Calculated properties

Sr2Pd3CuZn4 [P-4m2] | v2-sregTM | density of states within about 0.4 eV of the Fermi level: 0.380 states/eV per atom
Pt3Ag2Cu2 [C2/m] | hybrid DFT (HSE06) | density of states within about 0.4 eV of the Fermi level: 0.333 states/eV per atom
ScPtAu [I4mm] | DFT-PBEsol | density of states within about 0.4 eV of the Fermi level: 0.471 states/eV per atom
HfPt9Zn2 [P4/mmm], gold substituting for platinum (site 3 of 4), 1-in-18 replacement | r2SCAN+rVV10 | density of states within about 0.4 eV of the Fermi level: 0.613 states/eV per atom
In4Ga2P3Sb3 [P1], neutral vacancy on the indium sublattice (site 1 of 4), 36 atoms/cell | DFT (r2SCAN) | density of states within about 0.4 eV of the Fermi level: 0.231 states/eV per atom
Mo2NiAl9 [P1], neutral vacancy on the aluminum sublattice (site 5 of 5), 36 atoms/cell | r2SCAN+rVV10 (remark: doubtful: the average over energy may be far from the value at the Fermi level itself, and can even change the other way) | density of states within about 0.4 eV of the Fermi level: 0.526 states/eV per atom
MoNi2 [P6/mmm], cobalt substituting for nickel, 1-in-24 replacement | DFT-PBEsol | density of states within about 0.4 eV of the Fermi level: 1.199 states/eV per atom
SrMg2Rh2 [I4/mmm], Ca substituting for Mg, 10% Ca | hybrid DFT (HSE06) | density of states within about 0.4 eV of the Fermi level: 0.310 states/eV per atom
Pd6CuIn5 [C2/m] | r2SCAN+SOC | density of states within about 0.4 eV of the Fermi level: 0.360 states/eV per atom
ZrV2Ga4 [I4/mmm] | DFT (r2SCAN) | density of states within about 0.4 eV of the Fermi level: 0.442 states/eV per atom | shear modulus (Hill average): 96.83 GPa | Young's modulus (Hill average): 237.7 GPa | elastic constant C11: 259.8 GPa | elastic constant C12: 124.9 GPa | elastic constant C13: 68.67 GPa
TiVFeCo [F-43m], neutral vanadium antisite on the titanium site, 32 atoms/cell | DFT-PBEsol | density of states within about 0.4 eV of the Fermi level: 1.121 states/eV per atom | spin polarisation near the Fermi level: 38.41 % | net spin moment of the cell: 14.75 μB | largest spin moment on one atom: 1.075 μB
Pt2NiCuAl6 [P3m1], neutral vacancy on the aluminum sublattice (next to 3 Ni and 3 Pt), 30 atoms/cell | HSE03 | density of states within about 0.4 eV of the Fermi level: 0.221 states/eV per atom